Computed values

## ZrSiSe (zirconium silicon selenide) (P4/nmm, tetragonal), dilute substitutional B impurity at the Se site
r²SCAN results
dissolution enthalpy under solute-saturated conditions: 2.65 eV
ΔV on adding the solute: -7.2 Å³ per solute atom

## Heusler MgNi2Sn, Sb in dilute solid solution
r²SCAN results
remark: it replaces Sn
dissolution enthalpy under solute-saturated conditions: 0.45 eV
ΔV on adding the solute: 0.0 Å³ per solute atom

## MoN (P63/mmc), dilute Pt solute
r²SCAN results
remark: it replaces Mo
dissolution enthalpy under solute-saturated conditions: 4.02 eV
ΔV on adding the solute: 3.6 Å³ per solute atom

## AlB2-type magnesium diboride (P6/mmm, hexagonal), Mo in dilute solid solution
r²SCAN results
remark: it replaces Mg
dissolution enthalpy under solute-saturated conditions: 0.13 eV
ΔV on adding the solute: -4.0 Å³ per solute atom
solute magnetic moment: 0.7 μB

## MnCoGe (P3m1, trigonal), dilute substitutional B impurity at the Ge site
r²SCAN results
dissolution enthalpy under solute-saturated conditions: 0.31 eV
ΔV on adding the solute: -7.2 Å³ per solute atom

## Ba2IrO4 (I4/mmm), dilute Co solute
r²SCAN results
remark: it replaces Ir
dissolution enthalpy under solute-saturated conditions: -0.39 eV
ΔV on adding the solute: 0.8 Å³ per solute atom
solute magnetic moment: 2.8 μB

## epsilon-tetramanganese nitride, dilute substitutional Ta impurity at the Mn site
r²SCAN results
dissolution enthalpy under solute-saturated conditions: 0.99 eV
ΔV on adding the solute: 3.9 Å³ per solute atom
solute magnetic moment: 0.1 μB

## eta-AuSn4 (Ccce, orthorhombic), Sb in dilute solid solution
r²SCAN results
remark: it replaces Sn
dissolution enthalpy under solute-saturated conditions: 0.21 eV
ΔV on adding the solute: 2.3 Å³ per solute atom